compound	symmetry	theory	remark	mh* (harmonic average over directions) [m_0]
Ca3In2As4	C2/m	DFT-r2SCAN	doubtful	0.291